Calculated properties

| Crystal | Case | Method | Remark | Result |
|---|---|---|---|---|
| short-circuited Ru(0001)/Hf0.5Zr0.5O2(111)/Ru(0001) capacitor with a polar Pca2_1 film | 6 cation planes thick, ordered alloy, hcp Ru strained to fit the film, abrupt single-domain model, polarization counted from cubic fluorite, with 1/4 O removed for each outermost cation at its top interface | TASK on r2SCAN+rVV10 geometries | not checked against measurements | change in mean electron barrier of both interfaces on polarization reversal (Pup − P_down) -0.03 eV |
| short-circuited Mo(110)/Hf0.5Zr0.5O2(001)/Mo(110) capacitor with a polar Pca2_1 film | t = 8 cation layers, cation-ordered, Mo (bcc) strained to lattice-match the film, abrupt monodomain model, P = 0 for cubic fluorite, 1/2 excess N per outermost cation site at the upper interface | RPBE on r2SCAN+rVV10 geometries | not checked against measurements | change in mean electron barrier of both interfaces on polarization reversal (Pup − P_down) 0.10 eV; net energy change on reversing the polarization from down to up -0.16 J m⁻² |
| short-circuited W(110)/Hf0.5Zr0.5O2(001)/W(110) capacitor with a polar Pca2_1 film | 8 cation planes thick, ordered alloy, bcc W strained to fit the film, abrupt single-domain model, polarization counted from cubic fluorite, with Al in place of all the outermost cations and 1/2 O removed for each outermost cation at its top interface | r2SCAN+rVV10 | not checked against measurements | change in mean electron barrier of both interfaces on polarization reversal (Pup − P_down) -0.67 eV; net energy change on reversing the polarization from down to up -0.42 J m⁻²; top-contact voltage for zero energy difference between opposite polarizations, to linear order 0.40 V |
| wurtzite Al0.67Sc0.33N(0001) film sandwiched between two Al(111) electrodes under short-circuit boundary conditions | 8 cation planes thick, ordered alloy with zigzag chains of the rarer cation, fcc Al strained to fit the film, abrupt single-domain model, with 1/3 N removed and 1/3 O added for each outermost cation at its top interface | RPBE on r2SCAN+rVV10 geometries | not checked against measurements; an electrode reconstructed | change in mean electron barrier of both interfaces on polarization reversal (Pup − P_down) -0.29 eV; net energy change on reversing the polarization from down to up 0.37 J m⁻² |
| tetragonal (P4mm) BaTiO3(001) sandwiched between SrO-terminated SrRuO3(001) electrodes under short-circuit conditions | 17 cation planes thick, ending in TiO2, cubic perovskite SrRuO3 strained to fit the film, abrupt single-domain model, with Hf in place of all the outermost cations at its top interface | TASK on r2SCAN+rVV10 geometries | not checked against measurements | change in mean electron barrier of both interfaces on polarization reversal (Pup − P_down) 0.10 eV |